DFT results

monoclinic In2Cu2Se3S in C2 by DFT (r2SCAN) -> formation energy -0.6 eV per atom
orthorhombic Pd2LaK in Pmmn by DFT (r2SCAN) -> volume 28 Å³ per atom
tetragonal Ti4N5(001) in I4/m by DFT-PBEsol -> work function 4.0 eV
CuVMoO6 in P-1 by r2SCAN+U+rVV10 -> shear modulus 43 GPa, Young's modulus 113 GPa